Simulation summary

[DFT (LDA)] LuTaO4 (Pc): directionally averaged hole effective mass (harmonic mean) = 2.436 m₀, modulus of rigidity (Hill average) = 73.64 GPa, Hill-averaged Young's modulus = 193.4 GPa, isotropic Poisson ratio (VRH) = 0.313, polycrystalline longitudinal elastic wave velocity v_l = 5.201 km s⁻¹
[DFT-r2SCAN] Pb4Se3Te (P4mm): directionally averaged hole effective mass (harmonic mean) = 0.169 m₀